Calculated properties

Mn6SnGeC2 (P4/mmm), uniaxial [001] strain of +3% by SevenNet-0 (machine-learned potential) -> elastic strain energy 6.185 meV atom⁻¹, σ_uniaxial (tensile > 0) 5.703 GPa
HfSi3C2Ge2 (P3m1) by PET-OMAD-S (machine-learned potential) -> V/N 14.7 Å^3/atom